HSE gives PbS (lead monosulfide) [Cmcm, no. 63] a m_e* of 0.24 m₀. Experimentally, PbS (Fm-3m) has an electron mass of 0.1 m_e.
GGA-PBEsol predicts that MgCdCu4O6 [Pmm2] has a V/N of 10.7 Å3/atom.
MACE-MPA-0 (machine-learned potential) gives SiGeS4 [P1, no. 1] a polycrystalline shear wave velocity of 2.437 km s⁻¹ and a θ_D^el of 277.2 K.
r²SCAN gives Pb4SSe2Te [C2/m, no. 12] ((001) plane strained biaxially by -1.5%) a largest S–ligand distance in the first coordination shell of 3.053 Å and an ε_zz (z normal to the (001) plane) of 1.200 %.
GAM predicts that Ba3Sr3Pb2SbGe3 [C2, no. 5] has a DOS near E_F (about ±0.4 eV) of 0.672 states/eV per atom.
GGA-PBEsol gives the gallium aluminum phosphide GaAlP2 [P3m1, no. 156] (remark: without LO-TO splitting) a maximum zone-center phonon frequency (no LO-TO splitting) of 459 cm⁻¹.
MACE-MPA-0 (machine-learned potential) gives the calcium cadmium oxide CaCdO2 [P4/mmm, no. 123] a compression modulus of 105 GPa.
r²SCAN gives MnAl2Ga [P63/mmc] (spins parallel) a DOS near E_F (about ±0.4 eV) of 0.499 states/eV per atom, a spin polarization near the Fermi level of -70.26 % and a highest spin moment of any atom of 1.976 Bohr magnetons.
PBEsol+SOC predicts that the Ta-Mn-In compound TaMn2In [P4/mmm, no. 123] (ferromagnetic order) has a net magnetic moment μ of 0.66 μB/atom.
HSE gives Zn2MoO4 [C2/c] (+2.4% uniaxial strain along [010]) a calculated minimum direct band gap of 1.175 eV.
r²SCAN gives Ni5GeSi [P4/mmm, no. 123] ((110) plane strained biaxially by +1%) a DOS near E_F (about ±0.2 eV) of 0.259 states/eV per atom, a strain energy of 2.358 meV per atom and an average in-plane normal stress (+ tensile, − compressive) of 3.297 GPa.
r2SCAN+rVV10 predicts that the Pd-Ag-Al compound Pd6AgAl2 [Fmmm, no. 69] has a calculated bandgap energy of 0.00 eV.